Calculated properties

Crystal & Symmetry & Method & Result & measured \\
\hline
rhombohedral Ta$_{6}$C$_{3}$N & R3 & r2SCAN meta-GGA & atomic volume 13 Å3/atom & - \\
tetragonal Ni$_{5}$CoFe$_{2}$ & I4/mmm & DFT (PBEsol) & phonon contribution to the resistivity at T = 300 K along the best-conducting axis 1.99 μΩ·cm; average phonon-limited current spin polarization 92 %; unsigned mean current spin polarisation with phonon scattering alone 92 %; maximum spin polarization of the phonon-limited current over all directions 93 % & - \\
WC-type RuB & - & r2SCAN, harmonic & frequency of the lowest-lying optic mode at the Brillouin-zone centre (r²SCAN, imaginary taken as negative) 533 cm-1; highest optical phonon frequency at the Gamma point calculated with r2SCAN without LO/TO splitting 544 cm-1; lowest cell-doubling phonon frequency (r2SCAN, negative if imaginary) 167 cm-1; r2SCAN imaginary soft-mode frequency (most negative value, 0 if none) 0 cm-1; highest lattice vibrational frequency from the r2SCAN meta-GGA 718 cm-1; average phonon frequency (r2SCAN) 390 cm-1 & - \\
Co2MnAl & Fm-3m & r2SCAN meta-GGA & site magnetic moment (max.) 2.86 μ_B; net magnetization 1.06 T; magnitude of the spin polarization at the Fermi level 37 %; E(lowest non-FM order) − E(FM) 40 meV per magnetic atom & saturation magnetisation = 0.988 T (bulk) \\